{"formula": "WAlO4", "sg": "P2_1/c", "xc": "r²SCAN+U", "ρ_calc [g cm⁻³]": 7.72, "energy relative to competing phases [meV/atom]": 48, "experiment": "WAlO4 (C2/m): density = 7.69 g/cm³ (single crystal)"}
{"formula": "Sr2Ir3O8", "sg": "P4132", "xc": "r²SCAN+rVV10", "cell volume per atom [Å3/atom]": 14.3}
{"formula": "MoTe2O7", "sg": "Pmn2_1", "xc": "r²SCAN+rVV10", "static k value": 20.1}
{"formula": "AlCa2SbO6", "sg": "P2_1/c", "xc": "HSE06", "calculated bandgap energy [eV]": 5.23}
{"formula": "Hf2Sc2Y2RbB10O2", "sg": "P-6m2", "xc": "r2SCAN", "compression modulus [GPa]": 172}
{"formula": "ZrFeP", "sg": "P-62m", "case": "(11-21) surface", "xc": "RPBE", "remark": "on the ZrP side of (11−21), next to Fe and Zr", "RPBE activation energy for N2 dissociation from the gas phase [eV]": 0.49, "RPBE energy barrier for N2 dissociation from the molecularly adsorbed state [eV]": 1.03, "ETS for N2 dissociation in RPBE [eV]": 0.49, "E_ads(dissociated N2, adjacent fragments, RPBE) [eV]": -0.98}
{"formula": "(01-13) Ta2TiMgN4 surface", "sg": "P-3m1", "xc": "r2SCAN", "E_surf [J/m²]": 2.20}
{"formula": "ZnF2", "sg": "Pnma", "xc": "r2SCAN", "surface energy weighted by Wulff facet area fractions [J/m²]": 0.51, "dominant facet family's share of the equilibrium crystal shape (ECS) area [%]": 26, "equilibrium morphology flatness": 1.18, "elongation ratio of the Wulff shape": 1.17, "Wadell sphericity of the Wulff polyhedron": 0.93, "formation energy of a 5 nm nanoparticle [eV per atom]": -2.497}